Calculated properties

YNi2Si2 (1 0 3) surface (space group I4/mmm, No. 139), Ni termination above Si by r2SCAN → azimuthally averaged tensile surface stress 0.6 N/m
La3Pd4Ge4 (space group Immm), (100) surface, ending in La3Pd4Ge4 over La3Pd4Ge4 by r2SCAN → azimuthally averaged tensile surface stress 0.9 N/m
TmCo3B2 (space group P6/mmm), (11-20) surface, ending in half a plane of Co over TmCoB2 by r2SCAN → azimuthally averaged tensile surface stress -2.8 N/m
monoclinic Nb6C5 (1 3 1) surface, Nb6C5 termination above Nb6C5 by r2SCAN → azimuthally averaged tensile surface stress 3.9 N/m
BaCaMgSbAs (1 0 0) surface (space group Cmc2_1, No. 36), BaCaMgSbAs termination above BaCaMgSbAs by r2SCAN+rVV10 → azimuthally averaged tensile surface stress 0.0 N/m
Sr8Al7 (1 0 0) surface (space group P2_13, No. 198), Sr termination above Sr and 2 Sr by r2SCAN → azimuthally averaged tensile surface stress 0.4 N/m
HfZr4N5 (space group I4/m), (310) surface, ending in HfZr4N5 over HfZr4N5 by r2SCAN → azimuthally averaged tensile surface stress 4.1 N/m
Mg3MnNi2 (1 0 0) surface (space group Fd-3m, No. 227), half a plane of Mn termination above 2 Ni by r2SCAN → azimuthally averaged tensile surface stress 0.5 N/m